DFT results

Within DFT-r2SCAN, a C atom occupying an O lattice site in CdIn2O4 [I4_1/amd, #141] (1 out of 16) is found to have a cell length a of 6.549 angstrom, a cell parameter along the c axis of 9.265 angstrom, an avg. dopant–NN distance (4 neighbors) of 2.289 angstrom and a relative change in volume per atom of 1.246 %.